Compound, Case, Method, Remark, Vertical level above valence band of 4H-SiC (charge -1 to 0) [eV], Relaxation energy after the vertical transition (charge -1 to 0) [eV], Mass-weighted displacement ΔQ between the charge states (0/-1) [amu^½ Å]
"interstitial O near the interface of SiO₂ with the polar 4H-SiC faces, (0001) and (000-1)", "0.6 Å into the amorphous SiO2 from interface 2, the C face, (000-1), of 4H-SiC against SiO2, bonded to 1 C + 2 Si at charge +2, bonded to 2 Si at charge -2", HSE, one site in one model; a metastable level; this method missed its lab check; includes rebonding, 0.43, 2.69, 7.2